DFT (LDA) run on Rb2IrO2F4 in C2/m (remark: doubtful: it includes the strain energy of another functional's geometry) finished: ΔEf = -2.14 eV atom⁻¹
DFT-r2SCAN run on tetragonal Ti2VCN2 in I4mm, tetragonal, neutral vacancy on the N sublattice (next to 5 Ti and 1 V), 30-atom supercell, elemental reference states finished: formation enthalpy = 2.57 eV
DFT-r2SCAN run on RhAu3Cu4 in C2/m, (100) surface, 10.0 Å film finished: γ_surf = 1.56 J/m²
OFR2 run on tetragonal TiVMoCo in P4mm, tetragonal (remark: doubtful: it includes the strain energy of another functional's geometry) finished: ΔEf = -0.16 eV atom⁻¹
DFT-r2SCAN run on β-Mn-type Mo3Al2C, Hg incorporated on the Al sublattice, substitution level 1/8 finished: lattice constant a = 6.885 Å, average distance from the dopant site to its 12 nearest neighbors = 2.877 Å, relative variation of the volume per atom = 1.414 %
DFT-HSE06 run on GeSb2Te4, atomically thin sheet finished: calculated widest DOS gap near the Fermi level EF = 0.552 eV, calculated energy gap between occupied and unoccupied states = 0.552 eV
GAM run on orthorhombic Hg2Zn3Se4Te in Imm2, orthorhombic, (010) surface, 8.4 Å thin film finished: electron affinity (EA) = 4.15 eV
DFT-HSE06 run on cubic Ca4Ir in Pm-3m, cubic, Co incorporated on the Ir sublattice, substitution level 1/8 finished: substitutional energy = 2.34 eV